DFT results

[ωB97M-V//r2SCAN+rVV10] fluorinated monoclinic HfO₂(-111) surface at a F coverage of 18.3 nm⁻², reaction Hf* + 4 F* + HCl(g) → Hf vacancy + HfF3Cl(g) + HF(g) at a top Hf atom (originally bonded to 6 F; already out on the surface, 6.3 Å from its lattice site), 1.31 nm² supercell with the surface rebuilt (remark: r2SCAN+rVV10 missed its lab check on which materials etch; the surface has many rebuilt forms, and lower ones may exist; the surface is metastable, as it has a lower form): overall reaction energy, normalized per atom removed = 2.77 eV